crystal; system; theory; remark; result
In-Ga-Zn oxide (amorphous, 2:1:1 metal atomic ratio); "O atom (bonded to 3 In; 2.88 Å from the defect) at interstitial H (charge -1; as H on metal; nearest metals In at 1.9 Å, In at 2.0 Å, Ga at 3.2 Å, Ga at 3.3 Å and In at 3.3 Å)"; LAK on r²SCAN geometries; "such values missed their lab check; a learned potential made the glass; usually not the lowest form at this charge"; ¹⁷O quadrupole coupling C_Q (eQV_zz/h) 3.84 MHz
amorphous In-Ga-Zn oxide (In:Ga:Zn = 2:1:2); "O atom (bonded to 3 In; to 3 In and 1 Zn without the defect; 2.55 Å from the defect) at an O vacancy holding one H (charge -1; as H on metal; the missing O was bonded to 2 In and 2 Zn; nearest metals In at 2.2 Å, In at 2.2 Å, Zn at 2.5 Å, Zn at 2.9 Å and Zn at 3.0 Å)"; HSE06 on r²SCAN geometries; "such values missed their lab check; a learned potential made the glass; it may ionize in a larger cell; metals trap two of the electrons, and in HSE06 such forms are almost never as stable as charge +1; includes a lasting rearrangement of the glass"; ¹⁷O quadrupole coupling C_Q (eQV_zz/h) 4.20 MHz
amorphous InGaZnO4; "O atom (bonded to 1 Ga and 2 Zn; to 1 In, 1 Ga and 2 Zn without the defect; 3.16 Å from the defect) at interstitial H (charge +1; as a hydroxyl; nearest metals Zn at 2.3 Å, Ga at 2.5 Å, Zn at 2.6 Å, Ga at 2.7 Å and Zn at 3.4 Å)"; LAK on r²SCAN geometries; "such values missed their lab check; a learned potential made the glass; the sign means little, as η is near 1"; ¹⁷O quadrupole coupling C_Q (eQV_zz/h) -3.33 MHz
In-Ga-Zn oxide (amorphous, 5:1:3 metal atomic ratio); "O atom (bonded to 3 In; 3.02 Å from the defect) at an O vacancy (charge +2; the missing O was bonded to 2 In and 2 Zn; nearest metals Zn at 2.3 Å, In at 2.6 Å, Zn at 2.8 Å, In at 2.8 Å and Ga at 3.1 Å)"; r2SCAN meta-GGA; "such values missed their lab check; a learned potential made the glass; includes a lasting rearrangement of the glass"; "¹⁷O quadrupole coupling C_Q (eQV_zz/h) 4.30 MHz; electric-field-gradient (EFG) asymmetry η 0.46"